[ωB97X-D3(BJ)] gas-phase ligand exchange YCp3 + Al(CH3)3 → Y(CH3)Cp2 + Al(CH3)2Cp: reaction entropy at 298 K and 1 bar = 55.2 J/(mol K), zero-point contribution to the reaction enthalpy = -5.9 kJ/mol
[ωB97X-D3(BJ)] the gas-phase ligand exchange Rh(MeCp)(chd) + Al(CH3)3 → Rh(CH3)(chd) + Al(MeCp)(CH3)2, chd: 1,3-cyclohexadiene: reaction entropy at 298 K and 1 bar = 21.4 J/(mol K), zero-point contribution to the reaction enthalpy = -1.4 kJ/mol
[ωB97X-D3(BJ)] protonolysis reaction WO₂ClF(g) + HF(g) → WO₂F₂(g) + HCl(g): reaction entropy at 298 K and 1 bar = -3.9 J/(mol K), zero-point contribution to the reaction enthalpy = -4.2 kJ/mol
[ωB97X-D3(BJ)] protonolysis reaction TiF₄(g) + PH₃(g) → Ti(PH₂)F₃(g) + HF(g): reaction entropy at 298 K and 1 bar = 20.6 J/(mol K), zero-point contribution to the reaction enthalpy = -1.0 kJ/mol
[PBE0-D3(BJ)] gas-phase reaction CuCp(NH3) → CuCp + NH3 (remark: this method missed its lab check): reaction entropy at 298 K and 1 bar = 120 J/(mol K)
[ωB97X-D3(BJ)] NbF₅ + Ga(CH₃)₃ → Nb(CH₃)F₄ + Ga(CH₃)₂F (gas-phase ligand exchange): reaction entropy at 298 K and 1 bar = 19.2 J/(mol K), zero-point contribution to the reaction enthalpy = 0.1 kJ/mol
[ωB97X-D3(BJ)] HfH₃Cl + BH₃ → HfH₄ + BH₂Cl (gas-phase ligand exchange): reaction entropy at 298 K and 1 bar = -1.1 J/(mol K), zero-point contribution to the reaction enthalpy = -3.0 kJ/mol
[ωB97X-D3(BJ)] Ta(N(CH₃)₂)5 + H₂O₂ → Ta(N(CH₃)₂)4(OOH) + HN(CH₃)₂ (gas phase): reaction entropy at 298 K and 1 bar = 17.4 J/(mol K), zero-point contribution to the reaction enthalpy = 3.5 kJ/mol